r2SCAN meta-GGA run on Ni at the coincidence interface of Rh(111) with β-Si3N4(0001), most stable site, one solute atom per 1.56 nm², matched at 25:3 surface cells, rotated by 30°, Si3N4 strained by 2% and 2% (remark: an idealized interface, with no sites tried inside the Si3N4) finished: smallest Ni-Rh spacing around the Ni solute = 2.51 angstrom, smallest Ni-N spacing around the Ni solute = 3.21 angstrom, Bader charge of the Ni solute = 0.31 e, Hirshfeld magnetic moment of the nickel solute = 0.97 μ_B, site volume of the Ni solute from Voronoi tessellation = 14.7 Å^3